* SrMg2Ga4 [#71]: r²SCAN mean Bader basin volume (Sr) 19.1 Å³, mean Bader basin volume (Mg) 8.5 Å³, mean Bader basin volume (Ga) 30.1 Å³
* Sr3RhIn3Sn2 [#189]: r²SCAN mean Bader basin volume (Sr) 20.1 Å³, mean Bader basin volume (Rh) 27.7 Å³, mean Bader basin volume (In) 27.6 Å³, mean Bader basin volume (Sn) 39.0 Å³
* C10H8N2Se [#2]: r2SCAN+rVV10 mean Bader basin volume (C) 10.5 Å³, mean Bader basin volume (H) 6.1 Å³, mean Bader basin volume (N) 16.0 Å³, mean Bader basin volume (Se) 29.0 Å³
* Ni6Pd5Pt [Immm]: r²SCAN mean Bader basin volume (Ni) 10.7 Å³, mean Bader basin volume (Pd) 14.9 Å³, mean Bader basin volume (Pt) 16.9 Å³
* Sc3Zn8Al [#160]: r²SCAN mean Bader basin volume (Sc) 12.3 Å³, mean Bader basin volume (Zn) 17.4 Å³, mean Bader basin volume (Al) 17.9 Å³
* CaH2P4O12 [P21/c]: r²SCAN mean Bader basin volume (Ca) 12.0 Å³, mean Bader basin volume (H) 1.2 Å³, mean Bader basin volume (P) 2.9 Å³, mean Bader basin volume (O) 17.5 Å³
* Nb5Pd2 [#139]: r²SCAN mean Bader basin volume (Nb) 16.9 Å³, mean Bader basin volume (Pd) 17.9 Å³
* SrLaRu2O6 [#31]: r²SCAN mean Bader basin volume (Sr) 15.1 Å³, mean Bader basin volume (La) 17.4 Å³, mean Bader basin volume (Ru) 11.0 Å³, mean Bader basin volume (O) 11.4 Å³
* NaScMo2O8 [P-3m1]: r²SCAN mean Bader basin volume (Na) 9.2 Å³, mean Bader basin volume (Sc) 8.4 Å³, mean Bader basin volume (Mo) 11.1 Å³, mean Bader basin volume (O) 17.9 Å³
* Ba2AlSbTe5 [#62]: r2SCAN+rVV10 mean Bader basin volume (Ba) 29.4 Å³, mean Bader basin volume (Al) 7.8 Å³, mean Bader basin volume (Sb) 27.7 Å³, mean Bader basin volume (Te) 46.2 Å³
* Sc3BiAsO [P21/m]: r²SCAN mean Bader basin volume (Sc) 12.3 Å³, mean Bader basin volume (Bi) 46.3 Å³, mean Bader basin volume (As) 36.0 Å³, mean Bader basin volume (O) 12.9 Å³
* HfGa12 [#204]: r²SCAN mean Bader basin volume (Hf) 15.0 Å³, mean Bader basin volume (Ga) 18.0 Å³